Q: What does r2SCAN meta-GGA give for the bound B–vacancy pair, with the vacancy on the N site, in Ti₂CN [I4₁/amd, #141] (6 Ti adjacent to B, one C atom relocated from its regular position to one of the N sites)?
A: The shortest boron-titanium distance is 2.16 angstrom and the off-center displacement of B from the vacancy at the nearest ideal C site is 0.00 angstrom.